DFT-r2SCAN run on orthorhombic Sb2SiO5 (Cmc21) finished: volume = 13.7 Å³/atom
DFT-r2SCAN run on rhombohedral Sr2Y2N3 (R-3m) finished: volume = 20.0 Å³/atom
HSE06+D3 run on rhombohedral HgSb2 (R-3m) finished: volume = 29.1 Å³/atom
rev-vdW-DF2 run on trigonal Sr3La3Bi2Se4 (P-3m1) finished: volume = 31.9 Å³/atom
r2SCAN+rVV10 run on cubic TaFeRuIn (F-43m) finished: volume = 15.3 Å³/atom
r2SCAN+U run on monoclinic Cs6MnHfO6 (P21) finished: volume = 25.0 Å³/atom
r2SCAN+rVV10 run on Ta3Te4 (P63/m) finished: volume = 25.8 Å³/atom
DFT-r2SCAN run on hexagonal Sc2Ru3Si (P63/mmc) finished: volume = 15.8 Å³/atom
r2SCAN+rVV10 run on trigonal Pt2SnS6 (P-3m1) finished: volume = 20.1 Å³/atom
DFT-r2SCAN run on tetragonal Sc5CS4 (I4/m) finished: volume = 16.8 Å³/atom
DFT-r2SCAN run on CaLaPt (P4/mmm) finished: volume = 33.3 Å³/atom
DFT-r2SCAN run on monoclinic TlLa2NbW2O12 (C2/c) finished: volume = 15.1 Å³/atom
r2SCAN+rVV10 run on InTaS3 (Pnma) finished: volume = 22.1 Å³/atom
r2SCAN+U run on GdCuO2 (R-3m) finished: volume = 16.1 Å³/atom
r2SCAN+U run on triclinic SrNi7Co6O18 (P-1) finished: volume = 9.7 Å³/atom
DFT-r2SCAN run on tetragonal ZnAu2O2 (I4/mmm) finished: volume = 20.4 Å³/atom
DFT-r2SCAN run on hexagonal Be2W3O8 (P63mc) finished: volume = 10.3 Å³/atom
revTPSS run on monoclinic Ca3Mg2Al4Si4P2 (C2/m) finished: volume = 21.2 Å³/atom
DFT-r2SCAN run on hexagonal AlTaN2 (P63/mmc) finished: volume = 9.4 Å³/atom
r2SCAN+rVV10 run on orthorhombic GaIrSe3 (Pnma) finished: volume = 23.9 Å³/atom
DFT-r2SCAN run on BaCo2Al9 (P6/mmm) finished: volume = 17.7 Å³/atom
DFT-r2SCAN run on monoclinic RuSiSe (P21/c) finished: volume = 16.4 Å³/atom
DFT-r2SCAN run on orthorhombic TmFe4Si2 (Pnnm) finished: volume = 13.9 Å³/atom
DFT-r2SCAN run on tetragonal vanadium antimonate (I41/a) finished: volume = 12.0 Å³/atom